Simulation summary

compound, case, functional, result
[Ta(C₃H₆NO₃)(OH)₄](aq), "octahedral, singlet, ligand bound by 1 alcohol O and 1 carboxyl O, protonated at amine N; ligand, in any protonation state: L-serinate", B3LYP-D4/C-PCM with 12 explicit outer waters, "mean bond length from Ta to the ligand's alcohol O 2.061 Å; avg. d(Ta–O_carboxyl) 2.170 Å; average Ta–O(hydroxide) bond length 1.958 Å; hydrogen-bond number NHB (donor: solute, acceptor: outer waters) 5; number of hydrogen bonds accepted from outer-sphere water molecules 7"
aqueous [Ta(C4H3O6)(OH)3]⁻, "octahedral, singlet, ligand bound by 1 alcohol O and 2 carboxyl O, protonated at alcohol O; ligand, in any protonation state: L-tartrate", B3LYP-D4/C-PCM with 12 explicit outer waters, "mean bond length from Ta to the ligand's alcohol O 2.011 Å; avg. d(Ta–O_carboxyl) 2.195 Å; average Ta–O(hydroxide) bond length 1.909 Å; hydrogen-bond number NHB (donor: solute, acceptor: outer waters) 3; number of hydrogen bonds accepted from outer-sphere water molecules 8"
[Ta(C₆H₆O₇)(OH)₃(H₂O)](aq), "octahedral, singlet, ligand bound by 1 alcohol O and 1 carboxyl O, protonated at carboxyl O ×2; ligand, in any protonation state: citrate", B3LYP-D4/C-PCM with 12 explicit outer waters, "mean bond length from Ta to the ligand's alcohol O 2.065 Å; avg. d(Ta–O_carboxyl) 2.093 Å; average Ta–O(hydroxide) bond length 1.906 Å; average Ta–O distance to the coordinated water molecules 2.254 Å; hydrogen-bond number NHB (donor: solute, acceptor: outer waters) 4; number of hydrogen bonds accepted from outer-sphere water molecules 5"